## rhombohedral Sb3Se4 in R-3m, nanosheet, 2-layer slab
HSE12s results
remark: doubtful
work function: 4.56 eV